Computed values

## LaAg₂Al₃ (P6/mmm)
BLYP results
electronic density of states near the Fermi level (within about 0.4 eV): 0.345 states/eV per atom

## HfTaS2Se2 (C2/m)
rVV10 results
electronic density of states near the Fermi level (within about 0.4 eV): 0.397 states/eV per atom

## Zr6RuBi2 (P31m), neutral Ru-on-Bi antisite, 27-atom cell
DFT (PBEsol) results
electronic density of states near the Fermi level (within about 0.4 eV): 0.983 states/eV per atom

## VPt₂S₄Te₂ (P-1), neutral Te antisite on the vanadium site, 36-atom cell
r2SCAN+D3(BJ) results
electronic density of states near the Fermi level (within about 0.4 eV): 0.205 states/eV per atom
spin polarisation of the electronic states near the Fermi level: 44.24 %
total spin magnetic moment of the cell: 4.994 Bohr magnetons
largest local spin magnetic moment μ_spin: 1.823 Bohr magnetons

## TaMoS₃Te (P2/m)
MS0 results
electronic density of states near the Fermi level (within about 0.4 eV): 0.441 states/eV per atom

## RhPt4Pd7 (P-3m1), Au substituting for Pt (site 2 of 2), 25% Au
HSE06 hybrid DFT results
electronic density of states near the Fermi level (within about 0.4 eV): 1.074 states/eV per atom

## Ca2MgPt4Si3 (P-4m2)
HSE03 results
electronic density of states near the Fermi level (within about 0.4 eV): 0.430 states/eV per atom

## Cr3Si-type Nb₃Si, Re incorporated on the Nb sublattice, 1 in 24
DFT-LDA results
electronic density of states near the Fermi level (within about 0.4 eV): 1.013 states/eV per atom

## NbVAl₂ (P4/mmm), neutral vanadium vacancy, 32-atom cell
AM05 results
electronic density of states near the Fermi level (within about 0.4 eV): 0.647 states/eV per atom

## BaPt₂In (P6₃/mmc), Sr incorporated on the Ba sublattice, 1 in 8
optPBE-vdW results
remark: doubtful
electronic density of states near the Fermi level (within about 0.4 eV): 0.401 states/eV per atom

## Sr2Mg4SnGe3 (C222), Ca substituting for Sr, 1 in 6
r2SCAN+SOC results
remark: doubtful
electronic density of states near the Fermi level (within about 0.4 eV): 0.175 states/eV per atom

## rock-salt hafnium nitride, Mg incorporated on the Hf sublattice, 1 in 27
vdW-DF-C09 results
electronic density of states near the Fermi level (within about 0.4 eV): 0.260 states/eV per atom

## Zn₂Pt₁₉Ag₁₅ (P1), close pair
r2SCAN meta-GGA results
electronic density of states near the Fermi level (within about 0.4 eV): 0.651 states/eV per atom

## BaMgPt2Al (I-4m2)
r2SCAN meta-GGA results
electronic density of states near the Fermi level (within about 0.4 eV): 0.429 states/eV per atom

## Zr₅TaGe₄ (P4/m)
DFT (PBEsol) results
electronic density of states near the Fermi level (within about 0.4 eV): 0.620 states/eV per atom

## TiCu₃Al₂ (P6₃/mmc)
DFT-LDA results
electronic density of states near the Fermi level (within about 0.4 eV): 0.465 states/eV per atom